| formula | symmetry | system | theory | remark | result |
|---|---|---|---|---|---|
| MoRh₄Pt₄ | I4/mmm | neutral Rh_{Pt}, 27-atom supercell | v2-sregTM | - | near-Fermi-level density of states (DOS, window half-width ≈ 0.4 eV) 0.970 states/eV per atom |
| Li₂SeI₆ | R3̄ | two-dimensional structure, 1-layer | MS0 | - | IP 6.6 eV |
| LaZn₂GaGe | Cmme | Ni_{Ge}, 1 of 6 replaced | DFT (PBEsol) | - | ΔE_sub 0.5 eV |
| CoPt₃ | I4/mmm | (100) slab, 7.6 Å thin film | r2SCAN+rVV10 | doubtful: it includes the strain energy of another functional's geometry | E_surf 2.4 J m-2 |
| Ir₄Ni | R3̄m | Cu_{Ni}, 1 of 7 replaced | DFT (r2SCAN) | - | unit-cell parameter a 2.700 Å; lattice parameter c 32.32 Å; ⟨d⟩ from the doped site to its 12 NNs 2.651 Å; volumetric strain based on volume per atom 0.210 % |
| Ti₂TaSi₆ | C222 | (001) slab, 19.6 Å thin film | HSE03 | - | near-Fermi-level density of states (DOS, window half-width ≈ 0.2 eV) 0.349 states/eV per atom |
| Cr₂FeRhN | P4/mmm | neutral V_{Cr}, 30-atom supercell | DFT (PBEsol) | doubtful | average outward displacement of the defect's nearest neighbors -0.131 Å; largest displacement of a host atom 0.136 Å |
| Mn₄Fe₃Ni₅ | Cm | - | r2SCAN+rVV10 | not the ground state | near-Fermi-level density of states (DOS, window half-width ≈ 0.4 eV) 0.635 states/eV per atom; degree of spin polarisation around E_F -52.58 %; maximum atom-resolved spin moment 3.704 μ_B |
| CoNi₈ | I4/mmm | Al_{Ni} (next to 1 Co and 11 Ni), 1 of 24 replaced | DFT (r2SCAN) | - | near-Fermi-level density of states (DOS, window half-width ≈ 0.4 eV) 1.036 states/eV per atom; degree of spin polarisation around E_F -70.65 %; net spin magnetisation per cell 21.18 μ_B; maximum atom-resolved spin moment 2.057 μ_B |
| RhAg8 | I4/mmm | (001) surface, 8.1 Å film | DFT (PBEsol) | - | E_surf 1.3 J m-2 |
| BaIr2Sn2 | I4/mmm | (100) surface, 6.7 Å film | DFT (PBEsol) | - | work function φ 3.5 eV |
| MgPb₂Se₃ | P3̄m1 | Bi_{Se} (next to 6 Pb), 1 of 12 replaced | DFT (r2SCAN) | - | ΔE_sub 2.5 eV |
| Pt₂CuIn₄ | R3̄m | (101̄1) slab, 7.4 Å thin film | hybrid DFT (HSE06) | - | near-Fermi-level density of states (DOS, window half-width ≈ 0.2 eV) 0.349 states/eV per atom |
| Hf₂ZrTiN₄ | R3̄m | - | PET-MAD-S 1.6 (machine-learned potential) | - | bulk modulus B_0 223 GPa |
| ScHfZnIn | P4mm | - | DFT (PBEsol) | - | near-Fermi-level density of states (DOS, window half-width ≈ 0.4 eV) 0.748 states/eV per atom |
| Ir₈Rh₂Co | C2/m | - | r2SCAN-L | - | near-Fermi-level density of states (DOS, window half-width ≈ 0.4 eV) 1.100 states/eV per atom; degree of spin polarisation around E_F 1.81 %; maximum atom-resolved spin moment 1.443 μ_B |
| 2H-YCuO₂ | P6₃/mmc | Si_{Cu}, dopant: Si, 12.5% | EV93 | - | net spin magnetisation per cell 0.999 μ_B; maximum atom-resolved spin moment 0.104 μ_B |
| IrPtGe₄ | I4₁/amd | - | r2SCAN-L | - | near-Fermi-level density of states (DOS, window half-width ≈ 0.4 eV) 0.275 states/eV per atom |
| NiVO₄ | C2/c | (110) slab, 4.5 Å thin film | BLYP | doubtful: it includes the strain energy of another functional's geometry | E_surf 0.4 J m-2 |
| AcMoGeO₆ | P312 | neutral Hᵢ, 27-atom supercell | DFT (r2SCAN) | - | near-Fermi-level density of states (DOS, window half-width ≈ 0.4 eV) 0.167 states/eV per atom; degree of spin polarisation around E_F 94.56 %; net spin magnetisation per cell 4 μ_B; maximum atom-resolved spin moment 1.319 μ_B |
| BaSr3Ir8Cu2Sb6 | Fmm2 | - | DFT (r2SCAN) | - | density ρ 10.96 g/cm³; avg. NN distance r_NN 2.754 Å; unit-cell parameter a 8.765 Å; unit-cell edge length b 8.794 Å; lattice parameter c 21.98 Å; mean separation ⟨d⟩ between strontium and its 16 closest neighbors 3.436 Å |
| Pb₇S₅Se₂ | C2/m | Sn_{Pb} (site 1 of 4), 1 of 21 replaced | hybrid DFT (HSE06) | - | computed largest gap near E_F 0.823 eV; computed gap between the highest occupied and lowest unoccupied levels 0.823 eV |
| Ti₂W₃N₅ | P6̄m2 | C_{N} (site 2 of 3), 1 of 20 replaced | DFT (r2SCAN) | - | near-Fermi-level density of states (DOS, window half-width ≈ 0.4 eV) 0.245 states/eV per atom |
| Hf2CoSn | P21/m | (010) surface, 3.6 Å film | DFT (r2SCAN) | - | work function φ 3.8 eV |